Computed values

| Compound | Symmetry | Method | Result |
|---|---|---|---|
| O5 Pb2 Te1 | No. 15 | r²SCAN+rVV10 | formation enthalpy -1.33 eV/atom |
| silver(I) hexafluorophosphate | No. 225 | r²SCAN | shear modulus μ 5 GPa; modulus of elasticity in tension 14 GPa |
| Ni1 P1 Rh1 | No. 129 | r²SCAN | formation enthalpy -0.71 eV/atom |
| F6 Mg2 Sn1 | No. 162 | HSE06 | calculated E<sub>g</sub> (direct) 5.64 eV; calculated SOC-corrected band gap 5.44 eV |
| Ba2 I1 P1 | No. 166 | r²SCAN | formation enthalpy -1.71 eV/atom |
| In2 P4 Sn1 Zn1 | No. 121 | AFQMC on cohesion (with the RPA's size correction) | atomisation energy per atom calculated with AFQMC 3.302 eV/atom; relative correlation contribution to the cohesive energy 50 % |
| Co2 Mn1 Sn1 | No. 216 | r²SCAN | K<sub>0</sub> 130 GPa |
| As1 Ni1 O3 | No. 1 | derived from the RPA on the spins' coupling (on r²SCAN+U's orbitals) | RPA stabilisation of the most favourable antiparallel state with respect to the ferromagnet 6 meV per magnetic atom |
| Ga3 Sb3 Ti10 | No. 189 | r²SCAN | K<sub>0</sub> 123 GPa |
| Bi3 O32 V16 | No. 1 | r²SCAN+U | K<sub>0</sub> 151 GPa |
| Ni17 Zr2 | No. 194 | r²SCAN | K<sub>0</sub> 206 GPa |
| Hg2 S3 Zn1 | No. 36 | HSE06 | calculated E<sub>g</sub> (direct) 1.26 eV; calculated SOC-corrected band gap 1.25 eV |